DFT results

formula & symmetry & system & expt. & theory & remark & result \\
\hline
fluorite-type CoSi2 & Fm-3m & (111) surface, 18.6 Å film & - & DFT (PBEsol) & - & density of states within about 0.2 eV of the Fermi level 0.493 states/eV per atom \\
WNi4 & I4/m & - & - & DFT (PBEsol) & - & density of states within about 0.2 eV of the Fermi level 0.906 states/eV per atom \\
cubic Cd (0 0 1) & Fm-3m & 13.5 Å thick film & - & revPBE+D3(BJ) & doubtful & density of states within about 0.2 eV of the Fermi level 0.365 states/eV per atom \\
orthorhombic Mg1 W1 (1 0 0) & Cmmm & 11.8 Å thick film & - & DFT (PBE) & - & density of states within about 0.2 eV of the Fermi level 0.792 states/eV per atom \\
rock-salt HfC (1 1 0) & - & 19.4 Å thick film & - & DFT (PBE) & - & density of states within about 0.2 eV of the Fermi level 0.253 states/eV per atom \\
tetragonal Ge2 Si2 V1 W1 & P4/mmm & - & - & DFT (PBEsol) & - & density of states within about 0.2 eV of the Fermi level 0.349 states/eV per atom; shear modulus (Hill average) 154.0 GPa; Young's modulus (Hill average) 363.4 GPa; elastic constant C11 312.3 GPa; elastic constant C12 140.2 GPa; elastic constant C13 96.17 GPa \\
trigonal C3 Nb1 Ta2 (10-10) & P-3m1 & 10.9 Å thick film & - & DFT (PBEsol) & - & density of states within about 0.2 eV of the Fermi level 0.410 states/eV per atom \\
NbVCO & R3m & (11-20) surface, 9.1 Å film & - & PBEsol+U & - & density of states within about 0.2 eV of the Fermi level 0.566 states/eV per atom \\
Cu3Au-type La$_{3}$In (1 1 1) & - & 8.8 Å thick film & - & r2SCAN meta-GGA & - & density of states within about 0.2 eV of the Fermi level 1.211 states/eV per atom \\
cubic Co1 Fe1 & Pm-3m & - & ordered moment = 3.05 μB (ordered CsCl type, for Fe, approximate) & revPBE & - & density of states within about 0.2 eV of the Fermi level 0.801 states/eV per atom; spin polarisation near the Fermi level -69.77 %; largest spin moment on one atom 2.593 μB \\
Ti & - & slab cut parallel to the (0001) plane, with a thickness of about 14 Å & - & r2SCAN meta-GGA & - & density of states within about 0.2 eV of the Fermi level 1.364 states/eV per atom \\
orthorhombic Ge3 Ni1 Pt5 Si1 (0 1 0) & Amm2 & 5.2 Å thick film & - & DFT (PBE) & - & density of states within about 0.2 eV of the Fermi level 0.440 states/eV per atom \\
rhombohedral In1 Sb1 Te3 & R3m & atomically thin sheet, N = 3 layers & - & rev-vdW-DF2 & doubtful & density of states within about 0.2 eV of the Fermi level 0.166 states/eV per atom \\
tetragonal Ca1 Li2 Si1 & P4/mmm & - & - & PW91 & doubtful & density of states within about 0.2 eV of the Fermi level 0.691 states/eV per atom \\
tetragonal Cu2 Si2 Th1 (1 0 0) & I4/mmm & 8.2 Å thick film & - & r2SCAN+D3(BJ)-ATM & - & density of states within about 0.2 eV of the Fermi level 0.434 states/eV per atom \\
orthorhombic Ni3 Pd1 (1 1 0) & Pmmm & 6.2 Å thick film & - & DFT (PBEsol) & - & density of states within about 0.2 eV of the Fermi level 1.786 states/eV per atom; spin polarisation near the Fermi level -83.57 %; largest spin moment on one atom 0.838 μB \\
trigonal Ge1 Si2 Sn1 & P3m1 & - & - & DFT-LDA & - & density of states within about 0.2 eV of the Fermi level 0.124 states/eV per atom \\
body-centered cubic Nb (3 1 1) & - & 5.0 Å thick film & - & DFT (PBEsol) & - & density of states within about 0.2 eV of the Fermi level 1.323 states/eV per atom \\
B20-type RhGe (0 0 1) & - & 7.3 Å thick film & - & r2SCAN meta-GGA & - & density of states within about 0.2 eV of the Fermi level 0.586 states/eV per atom \\
β-NiAl (1 1 0) & - & 12.0 Å thick film & - & DFT (PBE) & doubtful: the k-mesh, or the interpolation on it, may be too coarse & density of states within about 0.2 eV of the Fermi level 0.449 states/eV per atom \\
trigonal Mn1 Ni1 Te2 (10-10) & P-3m1 & 7.0 Å thick film & - & WC & - & density of states within about 0.2 eV of the Fermi level 0.646 states/eV per atom; spin polarisation near the Fermi level 19.42 %; largest spin moment on one atom 3.979 μB \\
TiNbSi4 & F222 & (110) surface, 8.3 Å film & - & DFT (PBE) & - & density of states within about 0.2 eV of the Fermi level 0.471 states/eV per atom \\
La & - & slab cut parallel to the (10-10) plane, approximately 10 Å thick, with Y on the outermost La sites & - & DFT-LDA & - & density of states within about 0.2 eV of the Fermi level 2.038 states/eV per atom \\
HfWO4 & Cmmm & (010) surface, 3.5 Å film & - & WC & - & density of states within about 0.2 eV of the Fermi level 0.476 states/eV per atom \\
bcc Fe (0 0 1) & Im-3m & 5.7 Å thick film & - & DFT (PBE) & - & density of states within about 0.2 eV of the Fermi level 1.365 states/eV per atom; spin polarisation near the Fermi level -66.75 %; largest spin moment on one atom 2.923 μB \\
γ′-Ni$_{3}$Al (1 1 1) & Pm-3m & 8.1 Å thick film & - & r2SCAN meta-GGA & - & density of states within about 0.2 eV of the Fermi level 0.625 states/eV per atom; spin polarisation near the Fermi level -46.01 %; largest spin moment on one atom 0.426 μB \\
orthorhombic Hf4 N5 Zr1 (0 1 0) & Immm & 9.1 Å thick film & - & rev-vdW-DF2 & doubtful & density of states within about 0.2 eV of the Fermi level 0.452 states/eV per atom \\
ZrS & P4/nmm & - & - & DFT (PBE) & - & density of states within about 0.2 eV of the Fermi level 0.645 states/eV per atom \\
Ag3 Au1 & - & slab cut parallel to the (111) plane, approximately 9 Å thick, with Sb on the outermost Au sites & - & DFT (PBE) & doubtful & density of states within about 0.2 eV of the Fermi level 0.498 states/eV per atom \\
tetragonal In1 Pb1 Te2 (1 1 0) & P4/mmm & 12.6 Å thick film & - & DFT (PBEsol) & doubtful & density of states within about 0.2 eV of the Fermi level 0.352 states/eV per atom \\
monoclinic Ge1 Ni2 Si1 (0 0 1) & P2$_{1}$/m & 17.0 Å thick film & - & DFT (PBE) & - & density of states within about 0.2 eV of the Fermi level 0.347 states/eV per atom \\
Ag & - & slab cut parallel to the (0001) plane, approximately 7 Å thick, with Au on the outermost Ag sites & - & DFT-LDA & - & density of states within about 0.2 eV of the Fermi level 0.307 states/eV per atom \\